We ran DD-PBE0 on HSE06 geometries on Mn at a substitutional site in silicon-I (charge -1, spin 2, about Cs symmetry, nucleus: Si with 3 Si at 2.33 to 2.36 Å and 1 Mn at 2.47 Å, 2.47 Å from the atom with the most spin) (remark: may be spin-contaminated; the isotropic part lacks core polarization) and found that its Fermi-contact hyperfine coupling a for silicon-29 is 33.5 MHz and its ²⁹Si dipolar hyperfine coupling T (A∥ = a_iso + 2T) is 4.64 MHz.